Crystal & Method & Remark & Reaction energy for separately adsorbed reactants and products [eV] \\
\hline
decomposition of surface-bound CH$_{3}$C(CH)C(CH$_{2}$)CH$_{3}$ to surface-bound CH$_{3}$C(C)C(CH$_{2}$)CH$_{3}$ and hydrogen adatom on Ru(10$\bar{1}$5) & optB88-vdW//rev-vdW-DF2 & not checked against measurements & -0.77 \\